DFT results

MACE-MPA-0 (machine-learned potential) gives MgSc<sub>3</sub>N (magnesium scandium nitride) [Cmmm, no. 65] a lowest optical phonon at the zone centre (negative if imaginary) of 121.0 cm⁻¹.
DFT-LDA predicts that Ca<sub>3</sub>P<sub>2</sub> (calcium phosphide) [P6<sub>3</sub>/mmc, no. 194] has a hole mass (harmonic mean over directions) of 1.466 m_e and a median energy of the optical transitions of 3.763 eV.
r2SCAN meta-GGA gives LaMn<sub>2</sub>Si<sub>2</sub>N [Cmmm, no. 65] (-1% [100] uniaxial strain) a magnetic moment of 0.0 μB per atom.
MACE-MPA-0 (machine-learned potential) gives ε-Cu<sub>3</sub>Sn [Pmmn, no. 59] a formation energy of 0.0 eV per atom. In experiments on it, the formation enthalpy is -0.085 eV/atom (orthorhombic Cu3Ti type).
GGA-PBEsol gives Al2Ga2S5Se [C2] (-0.75% biaxial strain in the (001) plane) a hole mass (harmonic mean over directions) of 0.603 m_e, an energy relative to the unstrained cell of 1.375 meV/atom and a mean in-plane stress, positive in tension of -1.524 GPa.
GFN1-xTB (tight binding) predicts that AgCuCl<sub>6</sub> (silver copper chloride) [R-3, no. 148] (external pressure of 3 GPa) has a volume of 20 Å³ per atom.
HSE06 hybrid DFT gives ScTiPbN (scandium titanium lead nitride) [P-3m1, no. 164] a bulk modulus of 124 GPa.
SevenNet-l3i5 (machine-learned potential) predicts that ZrTiCoSi2 [I-4m2] has a lowest optical phonon at the zone centre (negative if imaginary) of 113.3 cm⁻¹.